Calculated properties

At the HSE06 level, ScPt2Zn (space group I4/mmm) shows a heat of formation of -1.15 eV per atom.